* Th2S3-type Ti2O3 (Pnma), Hf substituting for Ti (site 2 of 2), 4.17% Hf: r²SCAN+SOC theoretical widest gap near the Fermi level 0.244 eV, theoretical gap between filled and empty levels 0.244 eV; vs experiment: undoped Ti2O3 (α, R-3c): band gap = 0.1 eV (approximate value)